Calculated properties

compound; system; theory; remark; result
N on O's site in a stack of monoclinic HfO2(010) between TiN(001) electrodes with 7.5 more O per nm²; 4.5 Å from the electrode's outer plane at interface 1, in the monoclinic HfO2, at a site bonded to 3 Hf, 9.4×10¹³ per cm²; DFT (r2SCAN); "one site in one model; not checked against measurements"; E^f at EF of the metal electrode, vs. N2 and O2 molecules 4.23 eV
Ti vacancy in a stack of amorphous Ta2O5 between TiN(001) electrodes with 5.2 more O per nm²; in the electrode's outer plane at interface 1, at a site bonded to 5 N + 1 O, 8.6×10¹³ per cm²; DFT (PBEsol); "one site in one model; not checked against measurements"; formation energy with the Fermi level at that of the electrode, Ti chemical potential from hcp Ti 5.01 eV